PBE0 predicts that Sn3TiSi4S16 (I-4m2) (remark: doubtful: it includes the strain energy of another functional's geometry) has an energy of mixing from SnSiS4 and TiSiS4 in the P-4m2 structure of 1.869 meV/atom.
PBE0 predicts that SnTi3Si4S16 (I-4m2) (remark: doubtful: it includes the strain energy of another functional's geometry) has an energy of mixing from SnSiS4 and TiSiS4 in the P-4m2 structure of 0.842 meV/atom.